(11-20)-oriented SrTa2O6 surface (space group P-31m, trigonal), 10.6 Å film by PBEsol → E_vac − E_CBM 3.49 eV
(11-20)-oriented 1T-PdSe2 surface (space group P-3m1, trigonal), 3.8 Å film by HISS (remark: doubtful) → E_vac − E_CBM 4.54 eV [experimental value: PdSe2 (Pbca): electron affinity 4.35 eV (nanostructure, 10.5 nm thick nanosheet)]
(11-20)-oriented Tl3OAt surface (space group P6_3/mmc, hexagonal), 10.8 Å film by HSE06 → E_vac − E_CBM 3.05 eV
GeSi6C (space group R3m), (11-20) surface, 3.7 Å film by MS-PBEl → E_vac − E_CBM 4.35 eV
HfZrSnS6, Ti substituting for Sn in a sheet, 1 in 4 by BLYP → E_vac − E_CBM 5.55 eV
Cr2Se2ClI (space group Pmm2, orthorhombic), 2D sheet, 2 layers by MS-B86bl (remark: doubtful) → E_vac − E_CBM 6.09 eV
(100)-oriented matlockite-type YOCl surface, 9.7 Å film by LAK → E_vac − E_CBM 1.47 eV
Hg2Zn3Te5 (space group Cm), (010) surface, 8.8 Å film by HSE06 → E_vac − E_CBM 3.63 eV
KHoS2 (space group R-3m), (11-20) surface, 4.0 Å film by PBEsol (remark: not the ground state) → E_vac − E_CBM 4.31 eV
(101)-oriented AuAlS2 surface (space group P4_2/m, tetragonal), 8.3 Å film by WC → E_vac − E_CBM 3.42 eV
(100)-oriented Cd4AsSe2I surface (space group I-42m, tetragonal), 15.6 Å film by LDA → E_vac − E_CBM 4.45 eV
Pt3TeS2Se3 (space group Cm, monoclinic), 2D sheet, 3 layers by HSE12 (remark: doubtful) → E_vac − E_CBM 4.04 eV
(010)-oriented GeSiO4 surface (space group Pc, monoclinic), 21.2 Å film by LAK → E_vac − E_CBM 4.87 eV
(001)-oriented PbO surface (space group P2_12_12_1, orthorhombic), 13.0 Å film by HISS → E_vac − E_CBM 2.45 eV
(010)-oriented Sc4S5Se surface (space group C2/m, monoclinic), 5.5 Å film by rev-vdW-DF2 → E_vac − E_CBM 4.75 eV
Fr2SnI4, (100)-oriented film, about 12 Å thick (on the ordered crystal's own axes), with Br for the outermost I by HSE06 → E_vac − E_CBM 2.90 eV
(001)-oriented Rb4KI5 surface (space group I4/mmm, tetragonal), 18.1 Å film by LDA → E_vac − E_CBM 2.28 eV
(001)-oriented Ba5Bi2O2 surface (space group C2/m, monoclinic), 15.5 Å film by r2SCAN+D3(BJ)-ATM → E_vac − E_CBM 1.63 eV
GeTe (space group P3m1, trigonal), 2D sheet, 2 layers by MS0 (remark: doubtful) → E_vac − E_CBM 4.04 eV [experimental value: GeTe (R3m): electron affinity 4.2 eV (2e+20 carriers per cm³, from Al-Al2O3-GeTe junction, tunnelling)]
(11-20)-oriented Ge4S2SeTe surface (space group R3m, rhombohedral), 7.8 Å film by HSEsol → E_vac − E_CBM 3.82 eV
(100)-oriented In3Al2PAs4 surface (space group Imm2, orthorhombic), 4.1 Å film by N12-SX → E_vac − E_CBM 3.19 eV
AuBiO2, (001) film, about 12 Å thick (on the ordered crystal's own axes) by r²SCAN → E_vac − E_CBM 3.20 eV
(110)-oriented YbCeSe3 surface (space group Cmcm, orthorhombic), 7.6 Å film by HSE06 (remark: doubtful: this k-mesh is coarse for a metal) → E_vac − E_CBM 4.51 eV
Ta4SiSe8 (space group F-43m), (001) surface, 10.3 Å film by HSE06 → E_vac − E_CBM 4.02 eV